Computed values

Within r2SCAN, Co4Ru5 in I4/mmm, tetragonal (-1% uniaxial strain along [110]) is found to have a ⟨ε⊥⟩ of 0.309 %. Sr2LuInTe4 in Imma, orthorhombic (C2/m order with 46% unlike pairs) was studied in r2SCAN, where its energy relative to the P2/m ordering with 46% unlike pairs equals 4.016 meV atom⁻¹.